AsFeTi in Pnma; DFT (r2SCAN); heat of formation: -0.67 eV atom⁻¹
SiSnTe<sub>3</sub> in C2/m; r2SCAN+rVV10; heat of formation: -0.10 eV atom⁻¹
Ba<sub>2</sub>Te<sub>3</sub> in I4<sub>1</sub>md; DFT (r2SCAN); heat of formation: -1.64 eV atom⁻¹
Li2UCl6 in P-31m; DFT (r2SCAN); heat of formation: -2.11 eV atom⁻¹
C<sub>5</sub>Zr<sub>6</sub> in C2/m; DFT (r2SCAN); heat of formation: -0.97 eV atom⁻¹
C<sub>2</sub>CoTa<sub>4</sub> in Cmcm; DFT (r2SCAN); heat of formation: -0.55 eV atom⁻¹
Nd<sub>2</sub>O<sub>11</sub>Te<sub>4</sub> in C2/c; hybrid DFT (HSE06); heat of formation: -1.82 eV atom⁻¹
Mo7Tc in Im-3m; DFT (r2SCAN); heat of formation: 0.02 eV atom⁻¹
SnSb2Te3 in P3m1; r2SCAN+rVV10; heat of formation: -0.16 eV atom⁻¹
SrCaZn2 in Pmc21; r2SCAN+rVV10; heat of formation: -0.20 eV atom⁻¹
RuTaO4 in C2/m; DFT (r2SCAN); heat of formation: -2.14 eV atom⁻¹
Ag<sub>4</sub>CdSr in P-6m2; DFT (r2SCAN); heat of formation: -0.20 eV atom⁻¹
BaMg<sub>2</sub>Sb<sub>2</sub> in P-3m1; r2SCAN+rVV10; heat of formation: -0.96 eV atom⁻¹
C<sub>3</sub>Hf<sub>2</sub>Ti<sub>2</sub> in R-3m; DFT (r2SCAN); heat of formation: -0.90 eV atom⁻¹
CuO<sub>4</sub>Ru in Cmmm; hybrid DFT (HSE06); heat of formation: -0.60 eV atom⁻¹
AgNbS<sub>2</sub> in P6<sub>3</sub>mc; r2SCAN+rVV10; heat of formation: -0.91 eV atom⁻¹